Simulation summary

| Compound | System | Method | Remark | Result |
|---|---|---|---|---|
| reaction SiI3OCH(CH2N(CH3)2)(CH3)* → dmap* + SiI3* on Ni/Si-terminated NiSi(010) (axes b < a < c) | dmap: 1-dimethylamino-2-propoxide | optB88-vdW//rev-vdW-DF2 | the same calculation in rev-vdW-DF2 missed its lab check; the surface itself rearranges; the path may rise further; it probably has a faster way to split; only an estimate, as no saddle converged | activation barrier relative to the adsorbed reactant 0.16 eV |
| F/AlN(0001) at θ = 0.75 F per surface Al | C atom (bonded to H and 2 C; C-C 1.39 Å) of intact adsorbed aniline, θ = 1.00 nm⁻² | HSE06 ΔSCF on r2SCAN+rVV10 geometries | not checked against measurements; the slab has an unscreened polarization field; a bond of the surface opens | core-level C 1s binding-energy shift (relative to C bonded to H and 2 C in gaseous aniline, 1.39 and 1.39 Å from its heavy neighbours) 1.16 eV |
| GaN | Be atom occupying a Ga lattice site adjacent to an In atom occupying a Ga lattice site, charge -1, atom: In with 4 N at 2.09 to 2.13 Å, part of the defect | r2SCAN meta-GGA | - | ground-state Bader charge of In 1.53 e |
| rutile SnO2 | S atom occupying an O lattice site, net magnetization 0 μB (q = +2), 1 μB (q = +1), metastable geometry for q = +2 | HSE06 hybrid DFT | one charge is never the lowest (negative U); a lower electronic state was found; one vibration describes it poorly; such values missed their lab check | electron–phonon coupling strength (Huang–Rhys factor) in charge state +2, from the geometry of charge state +1 34; ħΩ (charge +2, +2/+1 configuration coordinate) 61 meV; ħΩ (charge +1, +2/+1 configuration coordinate) 29 meV |
| cubic Y2O3 | Al atom occupying an Y lattice site adjacent to a Si atom occupying an Y lattice site, net charge -1, on 6-fold Y (Y–O distance 2.28 Å) and 6-fold Y (Y–O distances 2.25 to 2.33 Å) sites | r2SCAN meta-GGA | such values missed their lab check, which had only other elements | initial-state Y 3d core-level shift ΔEB with respect to the perfect crystal for the atom at 2.7 Å from the defect centre -0.01 eV; initial-state Y 3d core-level shift ΔEB with respect to the perfect crystal for the atom at 3.2 Å from the defect centre -0.49 eV; initial-state Y 3d core-level shift ΔEB with respect to the perfect crystal for the atom at 4.6 Å from the defect centre -0.14 eV; initial-state Y 3d core-level shift ΔEB with respect to the perfect crystal for the atom at 4.7 Å from the defect centre -0.47 eV; initial-state ΔEB(Y 3d), defective minus perfect crystal, for a single atom 4.9 Å from the defect centre (lower signed value of 2 site types there) -0.66 eV; Y 3d BE(defective) − BE(pristine), initial state only, single atom, higher-valued of 2 kinds of site at 4.9 Å from the defect centre -0.35 eV |
| excess Ir atom in non-crystalline GeSe2 | q = -1, midgap Fermi level, mean over the most stable site in each supercell | r2SCAN+rVV10 on r2SCAN geometries | not checked against measurements; a learned potential made the glass; the guest binds to a flaw of the glass in some cells | E_sol vs. bulk Ir -0.43 eV; solution energy referenced to the isolated Ir atom -8.00 eV |
| Al2O3/Si(001) stack | O atom (bonded to 2 Si at 1.65 Å with an angle of 149°; 3.5 Å from the defect's centre; 0.2 Å into the Si from the interface) at an O vacancy (charge 0; 2.8 Å into the amorphous Al2O3 from the interface) in a stack | r2SCAN ΔSCF on HSE06 geometries | atoms' shifts narrowly missed their lab check; one small model of the interface; includes this model's interface dipole | ΔBE(O 1s) vs. the interior mean of defect-free amorphous Al2O3 -0.37 eV |
| gas-phase formation of TaCl3F2 and HCl from TaCl4F and HF by protonolysis | - | PW6B95-D3(BJ)//ωB97X-D3(BJ) | the same calculation in ωB97M-V missed its lab check on activation energies | activation enthalpy at 298 K relative to the separated reactants on the singlet surface -4.1 kJ mol⁻¹ |